With DFT-PBEsol, we obtain for As2MgSi (space group Pna21, no. 33) a lattice parameter a of 6.838 angstrom, a unit cell dimension b of 8.332 angstrom, a lattice constant c of 6.596 angstrom, a mass per unit volume of 3.575 g/cm^3 and a mean NN distance of 2.412 angstrom.

With DFT-PBE, we obtain for NbO6RuSr2 (space group P4/mmm, no. 123) (-2% [110] uniaxial strain) a lattice parameter a of 4.013 angstrom, a lattice constant c of 7.992 angstrom, a mass per unit volume of 6.003 g/cm^3, a mean NN distance of 2.132 angstrom, a minimum first-shell distance around Sr of 2.705 angstrom and a longest Sr bond length in the first coordination shell of 2.965 angstrom.

Calculations on ReS3SeSn (space group P3m1, no. 156) with PBE+D3(BJ) yield a lattice parameter a of 3.446 angstrom, a lattice constant c of 23.68 angstrom, a mass per unit volume of 6.550 g/cm^3 and a mean NN distance of 2.519 angstrom.

Calculations on Al2NbO8Sb (space group Cm, no. 8) with DFT-r2SCAN yield a lattice parameter a of 12.10 angstrom, a unit cell dimension b of 3.798 angstrom, a lattice constant c of 6.424 angstrom, a mass per unit volume of 4.673 g/cm^3, a mean NN distance of 1.855 angstrom and a lattice angle β of the conventional cell of 107.3 °.

Calculations on MoN2Ru (space group Pnnm, no. 58) with DFT-PBE yield a lattice parameter a of 4.923 angstrom, a unit cell dimension b of 5.621 angstrom, a lattice constant c of 2.866 angstrom, a mass per unit volume of 9.424 g/cm^3 and a mean NN distance of 2.154 angstrom.

With DFT-r2SCAN, we obtain for MnNi6Pt5 (space group P4/mmm, no. 123) (-2% (001) biaxial strain) a lattice parameter a of 2.662 angstrom, a lattice constant c of 21.75 angstrom, a mass per unit volume of 14.89 g/cm^3, a mean NN distance of 2.603 angstrom, a minimum first-shell distance around Pt of 2.615 angstrom and a longest Pt bond length in the first coordination shell of 2.662 angstrom.

With DFT-PBEsol, we obtain for La3Y3TaNbO14 (space group P1) (+1.6% biaxial strain in the (001) plane) a lattice parameter a of 6.604 angstrom, a unit cell dimension b of 6.625 angstrom, a lattice constant c of 7.536 angstrom, a mass per unit volume of 6.351 g/cm^3, a mean NN distance of 2.109 angstrom and a minimum first-shell distance around O of 1.941 angstrom.

Calculations on chalcopyrite CuInS2 with DFT-PBE yield a lattice parameter a of 5.578 angstrom, a lattice constant c of 11.24 angstrom, a mass per unit volume of 4.606 g/cm^3 and a mean NN distance of 2.378 angstrom. Experimentally, it has a = 5.528, c = 11.08 Å (chalcopyrite, 298 K) and a density of 4.73 g/cm³ (tetragonal).

With DFT-PBEsol, we obtain for BrCl2CsSn (space group P4/mmm, no. 123) a lattice parameter a of 5.498 angstrom, a lattice constant c of 5.805 angstrom, a mass per unit volume of 3.808 g/cm^3 and a mean NN distance of 3.007 angstrom.

Calculations on Zn3BiFeO6 (space group Cm) with PBE+U yield a lattice parameter a of 5.968 angstrom, a unit cell dimension b of 3.443 angstrom, a lattice constant c of 14.36 angstrom and a lattice angle β of the conventional cell of 98.00 °.

With PBE+U, we obtain for FeLi3O3 (space group Pnma, no. 62) a lattice parameter a of 5.859 angstrom, a unit cell dimension b of 5.840 angstrom and a lattice constant c of 8.391 angstrom.

Calculations on CaF5Ni (space group C2/c, no. 15) with PBE+U yield a lattice parameter a of 9.003 angstrom, a unit cell dimension b of 6.439 angstrom, a lattice constant c of 7.658 angstrom and a lattice angle β of the conventional cell of 115.2 °.

Calculations on Sr2HfNbO6 (space group I4/m) with DFT-r2SCAN yield a lattice parameter a of 5.709 angstrom, a lattice constant c of 8.197 angstrom, a mass per unit volume of 6.745 g/cm^3, a mean NN distance of 2.156 angstrom, a minimum first-shell distance around Hf of 2.067 angstrom and a longest Hf bond length in the first coordination shell of 2.067 angstrom.

With DFT-PBEsol, we obtain for ordered Ga0.2Al0.8As (space group Imm2, no. 44) a lattice parameter a of 4.019 angstrom, a unit cell dimension b of 20.08 angstrom, a lattice constant c of 5.672 angstrom, a mass per unit volume of 4.007 g/cm^3 and a mean NN distance of 2.458 angstrom.

Calculations on TiTaWMo (space group Cmm2) (+1.6% biaxial strain in the (010) plane) with DFT (LDA) yield a lattice parameter a of 3.218 angstrom, a unit cell dimension b of 4.444 angstrom, a lattice constant c of 8.901 angstrom, a mass per unit volume of 13.27 g/cm^3, a mean NN distance of 2.713 angstrom and a minimum first-shell distance around Ta of 2.743 angstrom.

With DFT-PBEsol, we obtain for B2CS (space group R3m) (at 1.5 GPa) a lattice parameter a of 2.887 angstrom, a mass per unit volume of 3.087 g/cm^3, a mean NN distance of 1.682 angstrom, a minimum first-shell distance around S of 1.890 angstrom, a longest S bond length in the first coordination shell of 1.890 angstrom and a change in cell volume of -1.114 %.

With DFT-PBEsol, we obtain for ordered Cd0.75Zn0.25Se (space group P3m1, no. 156) (-2.25% (0001) biaxial strain) a lattice parameter a of 4.121 angstrom, a lattice constant c of 14.16 angstrom, a mass per unit volume of 5.728 g/cm^3, a mean NN distance of 2.545 angstrom, a minimum first-shell distance around Zn of 2.437 angstrom and a longest Zn bond length in the first coordination shell of 2.493 angstrom.

With DFT-r2SCAN, we obtain for CuIr (space group Cmmm, no. 65) a lattice parameter a of 2.679 angstrom, a unit cell dimension b of 4.561 angstrom, a lattice constant c of 4.394 angstrom, a mass per unit volume of 15.82 g/cm^3 and a mean NN distance of 2.573 angstrom.

With rev-vdW-DF2, we obtain for I2MoP2V (space group P-6m2, no. 187) (under 1 GPa pressure) a lattice parameter a of 3.628 angstrom, a lattice constant c of 12.17 angstrom, a mass per unit volume of 5.538 g/cm^3, a mean NN distance of 2.544 angstrom, a minimum first-shell distance around P of 2.243 angstrom and a longest P bond length in the first coordination shell of 2.376 angstrom.

Calculations on ordered ZnS0.5Te0.5 (space group P63mc, no. 186) with DFT-PBEsol yield a lattice parameter a of 4.043 angstrom, a lattice constant c of 13.26 angstrom, a mass per unit volume of 5.137 g/cm^3 and a mean NN distance of 2.403 angstrom.

With r2SCAN+D3(BJ), we obtain for Mo3S8Sn (space group P-6m2, no. 187) (-0.5% (0001) biaxial strain) a lattice parameter a of 3.258 angstrom, a lattice constant c of 24.53 angstrom, a mass per unit volume of 4.884 g/cm^3, a mean NN distance of 2.442 angstrom, a minimum first-shell distance around Sn of 2.500 angstrom and a longest Sn bond length in the first coordination shell of 2.500 angstrom.

Calculations on Bi2Ge2Te5 (space group R3m, no. 160) with rev-vdW-DF2 yield a lattice parameter a of 4.288 angstrom, a lattice constant c of 54.00 angstrom, a mass per unit volume of 6.960 g/cm^3 and a mean NN distance of 2.990 angstrom. When Bi2Ge2Te5 (trigonal, P-3m1) is measured, the density is 7.244 g/cm³ (calculated from lattice parameters).

Calculations on Ga3B3N4P2 (space group P3m1) with rev-vdW-DF2 yield a lattice parameter a of 2.825 angstrom, a lattice constant c of 20.79 angstrom, a mass per unit volume of 4.156 g/cm^3, a mean NN distance of 1.885 angstrom, a minimum first-shell distance around N of 1.631 angstrom and a longest N bond length in the first coordination shell of 1.868 angstrom.

Calculations on Cr3SnN (space group R-3m) with DFT-PBE yield a lattice parameter a of 5.593 angstrom, a lattice constant c of 6.865 angstrom, a mass per unit volume of 7.734 g/cm^3 and a mean NN distance of 2.142 angstrom.

With DFT-PBEsol, we obtain for Cu5FeSe6 (space group P3m1, no. 156) (+3% (0001) biaxial strain) a lattice parameter a of 3.953 angstrom, a lattice constant c of 17.23 angstrom, a mass per unit volume of 6.036 g/cm^3, a mean NN distance of 2.376 angstrom, a minimum first-shell distance around Se of 2.342 angstrom and a longest Se bond length in the first coordination shell of 2.432 angstrom.

With DFT-PBEsol, we obtain for CaO6Sc2Zr (space group I-42m, no. 121) (under 5 GPa pressure) a lattice parameter a of 5.400 angstrom, a lattice constant c of 8.008 angstrom, a mass per unit volume of 4.512 g/cm^3, a mean NN distance of 2.093 angstrom and an avg. NN distance at the Sc site (6 neighbors) of 2.032 angstrom.

Calculations on Al4NPSb2 (space group R3m) (at 1 GPa) with DFT-r2SCAN yield a lattice parameter a of 3.917 angstrom, a lattice constant c of 39.16 angstrom, a mass per unit volume of 3.795 g/cm^3, a mean NN distance of 2.293 angstrom, a minimum first-shell distance around P of 2.339 angstrom and a longest P bond length in the first coordination shell of 2.405 angstrom.

Calculations on ordered In0.25Ga0.75Te0.25Se0.75 (space group P3m1, no. 156) (+1% (0001) biaxial strain) with PBE+D3(BJ) yield a lattice parameter a of 3.946 angstrom, a lattice constant c of 16.19 angstrom, a mass per unit volume of 5.237 g/cm^3, a mean NN distance of 2.555 angstrom, a minimum first-shell distance around Te of 2.781 angstrom and a longest Te bond length in the first coordination shell of 2.781 angstrom.

Calculations on CdHgSe2 (space group P-4m2) with DFT-PBE yield a lattice parameter a of 4.415 angstrom, a lattice constant c of 6.223 angstrom, a mass per unit volume of 6.446 g/cm^3 and a mean NN distance of 2.695 angstrom.

With DFT-PBEsol, we obtain for CrSe (space group P63/mmc) (remark: not the ground state) a lattice parameter a of 3.674 angstrom, a lattice constant c of 5.784 angstrom, a mass per unit volume of 6.432 g/cm^3 and a mean NN distance of 2.567 angstrom. Experimentally, it has a = 3.68, c = 6.02 Å (NiAs type) and a density of 6.1 g/cm³.

Calculations on ordered W0.5Mo0.5O3 (space group P21/m, no. 11) with DFT-PBE yield a lattice parameter a of 6.707 angstrom, a unit cell dimension b of 5.329 angstrom, a lattice constant c of 6.707 angstrom, a mass per unit volume of 5.394 g/cm^3, a mean NN distance of 1.822 angstrom and a lattice angle β of the conventional cell of 105.2 °.

With rev-vdW-DF2, we obtain for ordered Si3.5Ge1.5C2 (space group R3m, no. 160) a lattice parameter a of 3.048 angstrom, a lattice constant c of 74.94 angstrom, a mass per unit volume of 3.821 g/cm^3, a mean NN distance of 2.090 angstrom, a minimum first-shell distance around Si of 1.849 angstrom and a longest Si bond length in the first coordination shell of 2.767 angstrom.